First-principles data

[r2SCAN+rVV10] clean ruthenium (0001) surface, bis(cyclopentadienyl)dimethylhafnium adsorbed on a full inhibitor layer of butanal (bound by butanal → C4H7O* + ½ H2; 3.8 per nm²), less one molecule per cell,, 1.57 nm² cell (remark: not checked against measurements; the inhibitors move aside, over an unknown barrier): energy change on adsorption of the intact molecule (negative if bound) = -1.02 eV
[transition-state theory on rev-vdW-DF2//r2SCAN+rVV10] chlorinated monoclinic HfO2(-111), with 2.3 terminal Cl and 6.9 bridging Cl per nm², reaction Cl* + RuO4 → RuO4Cl* (bound by one of its O in the place of that Cl), 1.31 nm² cell, gas at 10 Pa (remark: this method missed its lab check on sticking probabilities; includes the strain of a crowded layer; the product can fall back, so it assumes a further step that takes 1 s): log10 of the site-normalized net reaction rate in s⁻¹ at 150 °C, with competing channels neglected = -20.8, log10 of the site-normalized net reaction rate in s⁻¹ at 250 °C, with competing channels neglected = -19.2, log10 of the site-normalized net reaction rate in s⁻¹ at 350 °C, with competing channels neglected = -18.0, log10 of the site-normalized net reaction rate in s⁻¹ at 450 °C, with competing channels neglected = -17.2
[transition-state theory on r2SCAN+rVV10] bare TiN(100) slab, reaction [C6H5S]* + Mo(CO)6 → [C6H5S]Mo(CO)5* + CO at a full inhibitor layer of benzenethiol (bound by PhSH → C6H5S* + ½ H2; 2.8 per nm²), less one molecule per cell,, 1.78 nm² cell, gas at 10 Pa (remark: not checked against measurements; its electronic state is in doubt; with estimated vibrations): Arrhenius parameter Ea for the rate constant from the adsorbed state at 250 °C = 1.34 eV, log10 of the prefactor of the reaction from the adsorbed state in s⁻¹ at 250 °C = 13.1, log k (base 10, k in s⁻¹) for the surface reaction from the adsorbed state at 250 °C = 0.2
[transition-state theory on rev-vdW-DF2//r2SCAN+rVV10] amorphous Al2O3 with 7.2 OH per nm², reaction SiMe2Cl2 → SiMe2Cl* + Cl* (with one of the surface's OH pulled off it and onto the Si in the product's settled form, so that the unit has no bond to the surface; SiMe2Cl2 = dichlorodimethylsilane), 1.11 nm² cell, gas at 10 Pa (remark: this method missed its lab check on sticking probabilities; a lower path may exist; a product has no bond to the surface, and might desorb; one patch of a glass that a learned potential made; the product can fall back, so it assumes a further step that takes 1 s; the slab has a lower form; with estimated vibrations): log10 of the site-normalized net reaction rate in s⁻¹ at 150 °C, with competing channels neglected = -6.0, log10 of the site-normalized net reaction rate in s⁻¹ at 250 °C, with competing channels neglected = -5.0, log10 of the site-normalized net reaction rate in s⁻¹ at 350 °C, with competing channels neglected = -4.5, log10 of the site-normalized net reaction rate in s⁻¹ at 450 °C, with competing channels neglected = -5.3
[transition-state theory on optB88-vdW//r2SCAN+rVV10] α-cristobalite SiO2(101) with 4.9 Cl per nm², reaction MoCl5 → MoCl4* + Cl* (opening one of the surface's Si-O bonds), 1.63 nm² cell, gas at 10 Pa (remark: r2SCAN+rVV10 missed its lab check on sticking probabilities; a lower path may exist; the product can fall back, so it assumes a further step that takes 1 s; with estimated vibrations): log10 of the site-normalized net reaction rate in s⁻¹ at 150 °C, with competing channels neglected = -34.1, log10 of the site-normalized net reaction rate in s⁻¹ at 250 °C, with competing channels neglected = -27.9, log10 of the site-normalized net reaction rate in s⁻¹ at 350 °C, with competing channels neglected = -24.4, log10 of the site-normalized net reaction rate in s⁻¹ at 450 °C, with competing channels neglected = -22.7
[transition-state theory on r2SCAN+rVV10] a-Si3N4 with 4.3 F/nm² and 4.3 NH/nm², reaction N-H* + Hf(MeCp)2Me(OMe) → N-Hf(MeCp)2Me* + MeOH (Hf(MeCp)2Me(OMe) = methoxo(methyl)bis(methylcyclopentadienyl)hafnium), 1.16 nm² cell, gas at 10 Pa (remark: this method missed its lab check on sticking probabilities; its edge-sharing tetrahedra may be unusually reactive; one patch of a glass that a learned potential made; the slab has a lower form; with estimated vibrations): Arrhenius parameter Ea for the rate constant from the adsorbed state at 250 °C = 1.14 eV, log10 of the prefactor of the reaction from the adsorbed state in s⁻¹ at 250 °C = 11.4, log k (base 10, k in s⁻¹) for the surface reaction from the adsorbed state at 250 °C = 0.4, log10(k_rev/s⁻¹) at 250 °C = 6.3, log10 of the probability of reaction per gas-surface collision at 250 °C = -9.8
[r2SCAN+rVV10] bare Cu(111), reaction HfCp(OMe)3 → Hf(C5H5)(OMe)2* + OMe* (HfCp(OMe)3 = (cyclopentadienyl)trimethoxohafnium) at a full inhibitor layer of acetylacetone (enol) (bound by Hacac → C5H7O2* + ½ H2; 2.7 per nm²), 1.48 nm² cell (remark: an unconfirmed saddle; the inhibitors move aside, over an unknown barrier): q_Bader of the reacting Cu atom at the transition state = 0.20 e, q_Bader of the reacting Hf atom at the transition state = 2.58 e, q_Bader of the reacting O atom at the transition state = -1.14 e
[transition-state theory on r2SCAN+rVV10] bare W(110), MoCl5 adsorbed on a full inhibitor layer of octylphosphonic acid (bound by OctPO3H2 → PC8H18O3* + ½ H2; 5.4 per nm²), 1.48 nm² cell, gas at 10 Pa (remark: not checked against measurements; each molecule is taken to wait as the bound ion; the adsorbed precursor is ionized, so this holds only at about one per cell; with estimated vibrations): log10 of the equilibrium fractional coverage of the molecular (non-dissociated) precursor state at 400 °C, ignoring its reactions = -1.1
[optB88-vdW//r2SCAN+rVV10] bare Ir(111), Mo(CO)6 adsorbed, 1.02 nm² cell (remark: not checked against measurements): energy change on adsorption of the intact molecule (negative if bound) = -0.50 eV
[transition-state theory on optB88-vdW//r2SCAN+rVV10] OH-covered wurtzite CoO(0001) (5.7 bridging OH/nm²) as a model for the native oxide on Co, reaction O-[C6H11]* + MoCl5 → O-MoCl4* + [C6H11]Cl* at a full inhibitor layer of 3-hexyne (bound by hexyne + H* → C6H11*; 2.8 per nm²), less one molecule per cell,, 1.40 nm² cell, gas at 10 Pa (remark: not checked against measurements; an unconfirmed saddle; its electronic state is in doubt; other bonds change too; this method nearly closes the oxide's gap; with estimated vibrations): log10 of the site-normalized net reaction rate in s⁻¹ at 250 °C, with competing channels neglected = -9.2, log10 of the site-normalized net reaction rate in s⁻¹ at 400 °C, with competing channels neglected = -4.2, log10 of the site-normalized net reaction rate in s⁻¹ at 550 °C, with competing channels neglected = -1.0